compound & symmetry & case & method & result \\
\hline
β′-Mg$_9$Si$_5$ & - & Cu at an interstitial site & the study of a defect (r²SCAN, against HSE06's band edges) & defect formation energy E$_f$ (E$_F$ at midgap, most favorable chemical potentials) 0.59 eV; interstitial E$_f$ at E$_F$ = E$_g$/2 (elemental chemical potential) 0.31 eV \\
Mg$_2$Si$_2$As$_3$P & C2, No. 5 & Ir at the Si position & the study of a defect (r²SCAN, against HSE06's band edges) & defect formation energy E$_f$ (E$_F$ at midgap, most favorable chemical potentials) 3.52 eV; mid-gap defect formation energy minimised over sites and allowed chemical potentials 3.52 eV \\
Ag$_2$HgGeSe$_2$S$_2$ & C2, No. 5 & Si at the Se position & the study of a defect (r²SCAN+rVV10, against HSE06's band edges) & defect formation energy E$_f$ (E$_F$ at midgap, most favorable chemical potentials) 2.59 eV \\
Zn$_2$Ti$_3$O$_8$ & P4$_3$32, No. 212 & Rh at the Ti position & the study of a defect (r²SCAN, against HSE06's band edges) & defect formation energy E$_f$ (E$_F$ at midgap, most favorable chemical potentials) 0.79 eV; mid-gap defect formation energy minimised over sites and allowed chemical potentials 0.79 eV \\
Sc2GeTe4 & C2/m & As on Te's site & the study of a defect (r²SCAN+rVV10, against HSE06's band edges) & defect formation energy E$_f$ (E$_F$ at midgap, most favorable chemical potentials) 0.54 eV; mid-gap defect formation energy minimised over sites and allowed chemical potentials 0.54 eV \\
Ag$_2$HgGeTe$_2$Se$_2$ & C2, No. 5 & Ga at an interstitial site & the study of a defect (r²SCAN+rVV10, against HSE06's band edges) & defect formation energy E$_f$ (E$_F$ at midgap, most favorable chemical potentials) 1.85 eV; interstitial E$_f$ at E$_F$ = E$_g$/2 (elemental chemical potential) 0.61 eV \\
Y2HfO5 & Cmcm & interstitial Br & the study of a defect (r²SCAN, against HSE06's band edges) & defect formation energy E$_f$ (E$_F$ at midgap, most favorable chemical potentials) 1.43 eV; interstitial E$_f$ at E$_F$ = E$_g$/2 (elemental chemical potential) 0.35 eV \\
YAl$_2$N$_3$ & Cmc2$_1$, No. 36 & P at an interstitial site & the study of a defect (r²SCAN, against HSE06's band edges) & defect formation energy E$_f$ (E$_F$ at midgap, most favorable chemical potentials) 4.47 eV; interstitial E$_f$ at E$_F$ = E$_g$/2 (elemental chemical potential) 3.58 eV \\
cubic SrTiO3 & Pm-3m & interstitial Na & the study of a defect (r²SCAN, against HSE06's band edges) & defect formation energy E$_f$ (E$_F$ at midgap, most favorable chemical potentials) 1.64 eV; interstitial E$_f$ at E$_F$ = E$_g$/2 (elemental chemical potential) 1.64 eV \\
Zn$_2$AlO$_2$N & Cmc2$_1$, No. 36 & Mo at the Al position & the study of a defect (r²SCAN, against HSE06's band edges) & defect formation energy E$_f$ (E$_F$ at midgap, most favorable chemical potentials) 2.02 eV \\
SrCaMgP$_2$ & Cmc2$_1$, No. 36 & Ag at an interstitial site & the study of a defect (r²SCAN+rVV10, against HSE06's band edges) & defect formation energy E$_f$ (E$_F$ at midgap, most favorable chemical potentials) 0.55 eV; interstitial E$_f$ at E$_F$ = E$_g$/2 (elemental chemical potential) 0.55 eV \\
Ti$_2$SnO$_6$ & P$\bar{3}$1m, No. 162 & Cu at the Ti position & the study of a defect (r²SCAN, against HSE06's band edges) & defect formation energy E$_f$ (E$_F$ at midgap, most favorable chemical potentials) 1.70 eV \\
Y$_4$C$_7$ & P2$_1$/c, No. 14 & Mg at an interstitial site & the study of a defect (r²SCAN, against HSE06's band edges) & defect formation energy E$_f$ (E$_F$ at midgap, most favorable chemical potentials) 1.61 eV; interstitial E$_f$ at E$_F$ = E$_g$/2 (elemental chemical potential) 1.61 eV \\
Lu$_3$AlO$_6$ & R$\bar{3}$, No. 148 & Mg at an interstitial site & the study of a defect (r²SCAN, against HSE06's band edges) & defect formation energy E$_f$ (E$_F$ at midgap, most favorable chemical potentials) 0.49 eV; interstitial E$_f$ at E$_F$ = E$_g$/2 (elemental chemical potential) 0.07 eV \\
Ag$_2$Ga$_2$SeS$_3$ & C2, No. 5 & vanadium at the Ga position & the study of a defect (r²SCAN, against HSE06's band edges) & defect formation energy E$_f$ (E$_F$ at midgap, most favorable chemical potentials) 0.63 eV; mid-gap defect formation energy minimised over sites and allowed chemical potentials 0.63 eV \\
X2-Y2SiO5 & C2/c & interstitial Be & the study of a defect (r²SCAN, against HSE06's band edges) & defect formation energy E$_f$ (E$_F$ at midgap, most favorable chemical potentials) -0.02 eV; interstitial E$_f$ at E$_F$ = E$_g$/2 (elemental chemical potential) -1.14 eV \\
PbSnTe$_2$ & P4/mmm, No. 123 & Cu at an interstitial site & the study of a defect (r²SCAN+rVV10, against HSE06's band edges) & defect formation energy E$_f$ (E$_F$ at midgap, most favorable chemical potentials) 1.06 eV; interstitial E$_f$ at E$_F$ = E$_g$/2 (elemental chemical potential) 1.06 eV \\
Ga4Sb3As & P-43m & interstitial H & the study of a defect (r²SCAN+rVV10, against HSE06's band edges) & defect formation energy E$_f$ (E$_F$ at midgap, most favorable chemical potentials) 1.82 eV \\
PdP$_4$F$_{12}$ & I$\bar{4}$3m, No. 217 & S at an interstitial site & the study of a defect (r²SCAN+rVV10, against HSE06's band edges) & defect formation energy E$_f$ (E$_F$ at midgap, most favorable chemical potentials) 1.28 eV; interstitial E$_f$ at E$_F$ = E$_g$/2 (elemental chemical potential) 0.77 eV \\
Zn4V2O9 & P21 & Ti on V's site & the study of a defect (r²SCAN, against HSE06's band edges) & defect formation energy E$_f$ (E$_F$ at midgap, most favorable chemical potentials) 0.89 eV \\
Ga$_4$GeSb$_2$Se & I$\bar{4}$2m, No. 121 & Ni at an interstitial site & the study of a defect (r²SCAN, against HSE06's band edges) & defect formation energy E$_f$ (E$_F$ at midgap, most favorable chemical potentials) 2.35 eV; interstitial E$_f$ at E$_F$ = E$_g$/2 (elemental chemical potential) 1.28 eV \\
MgAs$_2$ & I4$_1$22, No. 98 & Zn at the As position & the study of a defect (r²SCAN, against HSE06's band edges) & defect formation energy E$_f$ (E$_F$ at midgap, most favorable chemical potentials) 1.97 eV \\
CsAg3S2 & C2/m & interstitial H & the study of a defect (r²SCAN, against HSE06's band edges) & defect formation energy E$_f$ (E$_F$ at midgap, most favorable chemical potentials) 1.05 eV \\
Ag$_2$CdSiSe$_3$S & Cm, No. 8 & N at the Se position & the study of a defect (r²SCAN+rVV10, against HSE06's band edges) & defect formation energy E$_f$ (E$_F$ at midgap, most favorable chemical potentials) 2.58 eV \\
tetragonal cadmium diphosphide & - & Mg at the P position & the study of a defect (r²SCAN, against HSE06's band edges) & defect formation energy E$_f$ (E$_F$ at midgap, most favorable chemical potentials) 2.68 eV; mid-gap defect formation energy minimised over sites and allowed chemical potentials 2.68 eV \\
Ga$_3$AlP$_4$ & I$\bar{4}$2m, No. 121 & Hg at the Ga position & the study of a defect (r²SCAN, against HSE06's band edges) & defect formation energy E$_f$ (E$_F$ at midgap, most favorable chemical potentials) 0.74 eV \\
SnGe$_3$O$_8$ & Immm, No. 71 & Al at the Ge position & the study of a defect (r²SCAN, against HSE06's band edges, with one trapped carrier's self-interaction removed) & defect formation energy E$_f$ (E$_F$ at midgap, most favorable chemical potentials) 0.67 eV \\
beta-silicon triboride & - & As at the Si position & the study of a defect (r²SCAN, against HSE06's band edges) & defect formation energy E$_f$ (E$_F$ at midgap, most favorable chemical potentials) 0.74 eV \\
Zn$_3$BeSe$_4$ & P$\bar{4}$3m, No. 215 & Te at the Se position & the study of a defect (r²SCAN, against HSE06's band edges) & defect formation energy E$_f$ (E$_F$ at midgap, most favorable chemical potentials) 0.28 eV \\
YMoN3 & C2/c & Ta on Mo's site & the study of a defect (r²SCAN, against HSE06's band edges) & defect formation energy E$_f$ (E$_F$ at midgap, most favorable chemical potentials) 1.27 eV; mid-gap defect formation energy minimised over sites and allowed chemical potentials 1.27 eV \\
tin(IV) sulfide & Fd$\bar{3}$m, No. 227 & Ni at an interstitial site & the study of a defect (r²SCAN, against HSE06's band edges) & defect formation energy E$_f$ (E$_F$ at midgap, most favorable chemical potentials) -0.36 eV; interstitial E$_f$ at E$_F$ = E$_g$/2 (elemental chemical potential) -0.86 eV \\
wurtzstannite Cu$_2$HgGeS$_4$ & - & Zn at an interstitial site & the study of a defect (r²SCAN, against HSE06's band edges) & defect formation energy E$_f$ (E$_F$ at midgap, most favorable chemical potentials) 2.35 eV; interstitial E$_f$ at E$_F$ = E$_g$/2 (elemental chemical potential) 0.87 eV \\